We ran HSE06 hybrid DFT on W4Mo3 (R-3m) (+2.4% biaxial strain in the (0001) plane) and found that its mean atomic volume is 16 Å3/atom.
When the hafnium vanadium molybdenum germanide HfV$_{3}$Mo$_{2}$Ge$_{4}$ (Amm2) is calculated with PET-OMat-S (machine-learned potential), the K$_{0}$ is 165 GPa.
When Mg$_{3}$Y$_{2}$LuN$_{3}$O$_{3}$ (C2/m) is calculated with DFT (PBEsol), the Debye temperature derived from elastic moduli is 644.8 K.
We ran MVS on the tungsten sulfide W$_{2}$S$_{3}$ (P2$_{1}$/m) (biaxially strained by +1% in the (001) plane, cell otherwise fixed) and found that its electronic density of states near the Fermi level (within about 0.2 eV) is 0.236 states/eV per atom.